Y6BiP2Te3 (space group C2/m) / r²SCAN+rVV10 / P 3p-band center vs. E_F (occupied states): -3.41 eV / number of electrons in occupied 5s states per Te atom: 1.6 / Te 5s-band center vs. E_F (occupied states): -12.33 eV / number of electrons in occupied 5p states per Te atom: 4.6 / Te 5p-band center vs. E_F (occupied states): -3.97 eV
Ca2In3Sn4 (space group C2/m) / r²SCAN / number of electrons in occupied 5p states per Sn atom: 2.8 / Sn 5p-band center vs. E_F (occupied states): -2.64 eV
Ti4MoGe3 (space group I4/mcm) / r²SCAN / electronic density of states at the Fermi level N(E_F): 0.50 per eV per atom
Sc5Se7 (space group C2/m) / r²SCAN / (ρλ)_max (worst transport axis): 229 ×10⁻¹⁶ Ω m²
Ca2ZnBi2 (space group P21/c) / r²SCAN+rVV10 shifted to the HSE06 gap / refractive index at 589 nm at 33° to the c axis: 4.45 / refractive index at 589 nm for light polarized along b: 4.82 / 589 nm refractive index along an indicatrix axis inclined at 33° to a: 4.81
LaMg2Ga6 (space group Immm) / r²SCAN / electronic density of states at the Fermi level N(E_F): 0.31 per eV per atom
LaCoAuGe2 (space group I-4m2) / r²SCAN / distance between nearest germanium atoms: 2.53 Å / d_NN(Au–Ge): 2.54 Å / d_NN(Co–Ge): 2.54 Å / d_NN(La–Ge): 3.28 Å
C10H8N2Se (space group P-1) / r²SCAN+rVV10 / stiffness matrix element C45: -1.6 GPa / stiffness matrix element C46: -0.6 GPa / stiffness matrix element C56: 0.4 GPa
BaSr2MgI8 (space group P2/m) / r²SCAN+rVV10 / avg. Bader charge (Ba): 1.52 e / avg. Bader charge (Sr): 1.55 e / avg. Bader charge (Mg): 1.69 e / avg. Bader charge (I): -0.79 e
perovskite EuNiO3 (space group Pnma) / r²SCAN+U / (ρλ)_max (worst transport axis): 43.5 ×10⁻¹⁶ Ω m² / current spin polarization: 100 %
Sc5Co2As (space group I4/mcm) / r²SCAN / Fermi-level DOS projected onto Sc 3d orbitals (per eV per Sc atom): 0.84 / Fermi-level DOS projected onto Co 3d orbitals (per eV per Co atom): 0.57 / Fermi-level DOS projected onto As 4s orbitals (per eV per As atom): 0.011 / Fermi-level DOS projected onto As 4p orbitals (per eV per As atom): 0.072
C22H10Br2F4 (space group P-1) / r²SCAN+rVV10 / number of electrons in occupied 2p states per F atom: 5.1 / normalized first moment of the occupied F 2p projected density of states about the VBM: -6.96 eV
YCoCuSi2 (space group I-4m2) / r²SCAN / G: 89.0 GPa / Young's modulus: 218 GPa / Poisson coefficient: 0.22 / ρ: 5.83 g/cm³ / K: 130 GPa / universal anisotropy factor A_U: 0.12
Mn2TaGe (space group I4/mmm) / r²SCAN / absolute local spin moment on Mn including SOC: 3.43 μ_B
CaCu2GaAl (space group Imm2) / r²SCAN / bare intraband plasma frequency ħω_p: 6.68 eV / unscreened plasma energy (minimum over polarisation directions): 6.02 eV / lowest bulk plasmon energy: 13.20 eV / −ε′/ε″ (633 nm): 1.2 / percentage of solar radiation absorbed by an opaque slab: 29 % / fraction of daylight transmitted by a 10-nm-thick film: 39 %
ZnN6O14 (space group Fdd2) / HSE / calculated minimum vertical gap between the valence and conduction bands: 3.10 eV / calculated band gap including spin-orbit coupling: 3.10 eV
Y2Ni2Te (space group P-6m2) / r²SCAN / bare intraband plasma frequency ħω_p: 2.91 eV / unscreened plasma energy (minimum over polarisation directions): 1.11 eV / lowest bulk plasmon energy: 14.21 eV / percentage of solar radiation absorbed by an opaque slab: 54 % / fraction of daylight transmitted by a 10-nm-thick film: 38 % / width of the energy range where the principal components of Re ε differ in sign: 0.24 eV
Ti2WCo (space group P4/mmm) / r²SCAN / calculated band gap including spin-orbit coupling: 0.00 eV
CsPbCrCl6 (space group P312) / HSE / calculated minimum vertical gap between the valence and conduction bands: 3.48 eV / calculated band gap including spin-orbit coupling: 3.42 eV
Ag2BiGeS4 (space group Pmn21) / r²SCAN+rVV10 / d_NN(Ge–S): 2.22 Å / d_NN(Ag–S): 2.51 Å / d_NN(Bi–S): 2.63 Å
CsIrF6 (space group P-1) / r²SCAN shifted to the HSE06 gap / long-wavelength refractive index: 1.64 / high-frequency dielectric constant: 2.69 / refractive index n (λ = 589 nm): 1.49 / Δn(λ → ∞): 0.022 / optical birefringence at 589 nm: 0.454 / threshold energy for direct absorption of 1 per micrometer: 2.00 eV
Ti2NbN (space group R-3m) / r²SCAN / formation enthalpy: -1.03 eV/atom
CeCr4Al8 (space group I4/mmm) / r²SCAN / avg. Bader charge (Ce): 1.29 e / avg. Bader charge (Cr): -0.41 e / avg. Bader charge (Al): 0.04 e
Ba3Pd2Sn3 (space group Cmcm) / r²SCAN / C_abs/V of a small sphere in water (400–700 nm): 20 μm²/μm³ / C_abs/V of a small sphere in water (700–1350 nm): 7.0 μm²/μm³
CmSiBO5 (space group P31) / HSE / calculated VBM–CBM gap: 6.56 eV
C18H10S2 (space group P21/c) / r²SCAN+rVV10 shifted to the HSE06 gap / long-wavelength refractive index: 2.07 / high-frequency dielectric constant: 4.28 / refractive index n (λ = 589 nm): 2.21 / Δn(λ → ∞): 0.701 / optical birefringence at 589 nm: 0.882 / V-number: 8.9
SrPtGa2Si (space group Imm2) / r²SCAN / V_zz(Sr): 0.39 ×10²¹ V/m² / EFG asymmetry parameter η at the Sr site: 1 / magnitude of the Sr quadrupole coupling constant: 2.87 MHz / frequency of the uppermost Sr NQR line: 0.438 MHz / V_zz(Si): -1.57 ×10²¹ V/m² / EFG asymmetry parameter η at the Si site: 0.04
PtRh2Te6 (space group P-31m) / r²SCAN+rVV10 / spectral reflectance R(λ) at 450 nm: 58 % / spectral reflectance R(λ) at 550 nm: 57 % / spectral reflectance R(λ) at 633 nm: 56 % / spectral reflectance R(λ) at 650 nm: 57 %
double perovskite CaMnTi2O6 (space group P42mc) / HSE / largest magnitude of the magnetisation integrated over one Mn-centred atomic sphere: 4.22 μ_B
LaCoAl (space group Pbcm) / r²SCAN / electronic density of states at the Fermi level N(E_F): 0.59 per eV per atom
L11 NiCu / r²SCAN / CIELAB lightness: 84 / CIELAB red-green coordinate a*: 0.00 / b*: 4 / C* value in CIELAB color space: 4
Cs3Sr2UTe6 (space group C2/m) / r²SCAN+rVV10 / largest local spin moment inside an integration sphere: 1.70 μ_B